At the HISS level, a Ga vacancy with added H near the interface of Si3N4 on the polar faces of Al0.25Ga0.75N (3.2 Å into the Al0.25Ga0.75N from interface 1, the metal face, (0001), of Al0.25Ga0.75N against Si3N4) (remark: one site in one model; shallow levels aren't counted; the defect moves or rebonds away from this site; includes a wider rearrangement of the stack; a broken-symmetry spin state) shows a stable defect charge at EF − EV = 0, with EV that of Al0.25Ga0.75N of 4 e and a q (EF at Al0.25Ga0.75N CBM) of -2 e.